Computed values

Q: What does r²SCAN give for Al at the Σ19 (116)[1-10] symmetric tilt grain boundary in bcc Mo (one solute per 0.61 nm² of GB, occupying the most loosely packed Mo site) (remark: this method missed its lab check)?
A: The segregation energy from a substitutional site in bulk Mo (negative if bound) is -0.06 eV.